We ran optPBE-vdW on trigonal ZrNb2ReS8 (#156) and found that its density of states within about 0.4 eV of the Fermi level is 0.610 states/eV per atom and its largest spin moment on one atom is 0.065 μB.

When trigonal MgYAlSn2 (#156) is calculated with HSE03, the elastic constant C33 is 95.22 GPa, the elastic constant C44 is 33.70 GPa, the Poisson's ratio (Hill average) is 0.264, the longitudinal speed of sound in a polycrystal is 4.529 km/s, the transverse speed of sound in a polycrystal is 2.563 km/s and the elastic Debye temperature is 285.8 K.